* amorphous WO3 with 4.1 OH per nm² (a model of tungsten's native oxide), carrying the product of O-H* + RuCpEt(CO)2 → O-Ru(C5H5)(CO)2* + C2H6, reaction Ru(C5H5)(CO)2* + H2 → RuH(CO)2* + CpH, 1.46 nm² cell: HSE06-D3(BJ)//r²SCAN+rVV10 (remark: not checked against measurements; a lower path may exist; one patch of a glass that a learned potential made; the precursor's own reaction is doubtful) surface reaction barrier starting from the adsorbed state 1.90 eV, TS energy relative to separated reactants 1.78 eV